Simulation summary

compound	case	functional	remark	oxygen-17 quadrupolar coupling C_Q [MHz]
a-InGaZnO4	O atom (bonded to 2 In and 2 Zn; 3.35 Å from the defect) at interstitial H (charge -1; as a hydroxyl; nearest metals Ga at 2.4 Å, Ga at 2.4 Å, Zn at 2.6 Å, Zn at 3.1 Å and Zn at 3.1 Å)	HSE06 on r2SCAN geometries	such values missed their lab check; a learned potential made the glass; metals trap two of the electrons, and in HSE06 such forms are almost never as stable as charge +1; includes a lasting rearrangement of the glass	-3.86